crystal & system & theory & remark & change in the cell's dipole moment on adsorption (positive if its positive end points outward) [e Å] & change in work function upon adsorption [eV] & adsorption-energy ZPE correction [eV] & entropy change on adsorption (harmonic approximation, 250 °C, 1 bar) [J/(mol K)] \\
\hline
TiN (100), bare & RuO4 adsorbed, 1.16 nm² cell & r2SCAN+rVV10 & the adsorbed molecule has a nearly broken bond & -1.15 & 1.76 & 0.02 & -180 \\